According to r2SCAN, an O atom (bonded to 3 In and 1 Zn; 3.79 Å from the defect) at interstitial H (charge +1; as a hydroxyl; nearest metals Zn at 2.4 Å, Zn at 2.4 Å, In at 2.5 Å, In at 2.6 Å and Ga at 2.7 Å) in amorphous phase of In-Ga-Zn-O with 2:1:2 cation stoichiometry (remark: not checked against measurements; a learned potential made the glass; without the cell's charged background, about 0.2 eV higher per unit of positive charge; with the core hole its sign may differ) has an O 1s binding energy shift in the initial-state approximation, relative to the O mean in the pristine film of 0.04 eV and an initial-state O 1s core-level shift (CLS) from the same atom's binding energy in the pristine structure of 0.14 eV.